Computed values

When a slab model of the orthorhombic Pca21 HfO₂ (110) surface (free-standing, 8 cation layers) (c-axis polarization, 3 H₂O added to each side of the slab, in-plane cell area 36 Å²) is calculated with r²SCAN+rVV10 (remark: not checked against measurements; sensitive to the arrangement of H), the size of the vacuum-level shift from one face to the other is 0.01 eV and the ionization energy shift with respect to the bare film (referenced to the bulk band edge, average of both faces) is -0.44 eV.
When a free-standing (110) film of 8 cation layers cut from polar orthorhombic (Pca21) ZrO2 (polar axis c, with 3 HF taken up on each face per 37 Å² cell) is calculated with LDA on r²SCAN+rVV10 geometries (remark: not checked against measurements; sensitive to the arrangement of H), the size of the vacuum-level shift from one face to the other is 0.01 eV.